Calculated properties

short-circuited Rh/o-Hf<sub>0.5</sub>Zr<sub>0.5</sub>O<sub>2</sub>/Rh heterostructure (polar Pca2_1 phase, all layers (111)-oriented), 6 cation planes thick, ordered alloy, fcc Rh strained to fit the film, abrupt single-domain model, polarization counted from cubic fluorite, with 1 O removed for each outermost cation at its top interface, polarized away from the top interface, planes counted from the interface that the polarization points away from by r²SCAN+rVV10 (remark: not checked against measurements) => mean cation Bader charge q<sub>Bader</sub> in cation plane 1 2.20 e, mean cation Bader charge q<sub>Bader</sub> in cation plane 2 2.67 e, mean cation Bader charge q<sub>Bader</sub> in cation plane 3 2.67 e, mean cation Bader charge q<sub>Bader</sub> in cation plane 4 2.67 e, mean cation Bader charge q<sub>Bader</sub> in cation plane 5 2.67 e, mean cation Bader charge q<sub>Bader</sub> in cation plane 6 2.53 e